Formula	Symmetry	Case	Theory	Remark	Result	experimental value
tetragonal CoAu₅	P4/mmm, tetragonal	+1.5% (001) biaxial strain	DFT (LDA)	doubtful	magnetocrystalline anisotropy (positive for an easy axis) 0.071 meV/atom; magnetocrystalline anisotropy per volume (positive for an easy axis) 0.716 MJ/m³	-
rhombohedral CoPd₃	R3̄m, rhombohedral	P = 5 GPa	DFT (LDA)	doubtful	magnetocrystalline anisotropy (positive for an easy axis) 0.175 meV/atom; magnetocrystalline anisotropy per volume (positive for an easy axis) 2.149 MJ/m³	Co0.25Pd0.75 (alloy, Fm-3m): magnetic anisotropy constant 0.07 MJ/m³ (perpendicular film anisotropy Ku = MsHk/2, 50 nm sputtered film on MgO seed, nominal composition, approximate)
MnCu5As	P4/mmm	-	DFT-PBEsol	doubtful	magnetocrystalline anisotropy (positive for an easy axis) -0.012 meV/atom	-
tetragonal CrNi₅P	P4/mmm, tetragonal	-	DFT-PBEsol	doubtful	magnetocrystalline anisotropy (positive for an easy axis) 0.036 meV/atom; magnetocrystalline anisotropy per volume (positive for an easy axis) 0.519 MJ/m³	-
tetragonal CoIr₄Zn	P4/mmm, tetragonal	same cell size and shape as CoPt₄Zn	DFT-PBEsol	doubtful	magnetocrystalline anisotropy (positive for an easy axis) 0.262 meV/atom; magnetocrystalline anisotropy per volume (positive for an easy axis) 3.005 MJ/m³	-
hexagonal FePb	P6/mmm, hexagonal	-	DFT-PBEsol	doubtful	magnetocrystalline anisotropy (positive for an easy axis) -0.958 meV/atom; magnetocrystalline anisotropy per volume (positive for an easy axis) -8.032 MJ/m³; orbital moment of the most magnetic element 0.087 μB	-
Fe4PtNi	P6/mmm	-1% biaxial strain in the (0001) plane	DFT-PBEsol	doubtful	magnetocrystalline anisotropy (positive for an easy axis) -0.449 meV/atom; magnetocrystalline anisotropy per volume (positive for an easy axis) -6.397 MJ/m³	-
CoPt2Pd	P4/mmm	-	DFT-PBEsol	doubtful	magnetocrystalline anisotropy (positive for an easy axis) 1.039 meV/atom; magnetocrystalline anisotropy per volume (positive for an easy axis) 12.02 MJ/m³	-
tetragonal FePtAgCu	I4̄m2, tetragonal	-	DFT-PBEsol	doubtful	magnetocrystalline anisotropy (positive for an easy axis) -0.065 meV/atom	-
tetragonal YCrNi₆	P4/mmm, tetragonal	-	DFT-PBEsol	doubtful	magnetocrystalline anisotropy (positive for an easy axis) 0.000 meV/atom; magnetocrystalline anisotropy per volume (positive for an easy axis) 0.000 MJ/m³	-
orthorhombic Fe₃Pt	Immm, orthorhombic	-	DFT-PBEsol	doubtful	magnetocrystalline anisotropy (positive for an easy axis) 0.331 meV/atom; magnetocrystalline anisotropy per volume (positive for an easy axis) 4.269 MJ/m³	-
tetragonal MnIr₅Al₄	P4/mmm, tetragonal	-	DFT-PBEsol	doubtful	magnetocrystalline anisotropy (positive for an easy axis) -0.103 meV/atom; magnetocrystalline anisotropy per volume (positive for an easy axis) -1.230 MJ/m³	-